BaCrNiAs2 (space group I-4m2) was studied in LDA, where its magnetic moment per atom equals 0.39 μB per atom.

Within PET-OMat-S (machine-learned potential), NaBaAgSnS4 (space group #82) is found to have a lowest optical phonon frequency at Γ (imaginary shown as negative) of 21.90 cm-1.

BaMg2O3 (space group #71) was studied in PET-OMAD-S (machine-learned potential), where its mean atomic volume equals 13.2 A^3/atom.

CaZnOS (space group #186) was studied in r2SCAN, where its formation enthalpy equals -2.10 eV atom⁻¹.